Q: What does transition-state theory on ωB97M-V//r2SCAN+rVV10 give for HfCl4 adsorbed on a full inhibitor layer of butyl(dimethylamino)dimethylsilane (bound by SiMe2(nBu)(NMe2) + H* → SiC6H15* + C2H7N; 2.1 per nm²) on amorphous SiO2 with 4.1 OH per nm² (1.45 nm² cell, gas at 10 Pa) (remark: not checked against measurements; one patch of a glass that a learned potential made; the slab has a lower form; with estimated vibrations)?
A: The base-10 logarithm of the equilibrium fractional coverage of the intact adsorbate at 250 °C, without reactions is -4.0.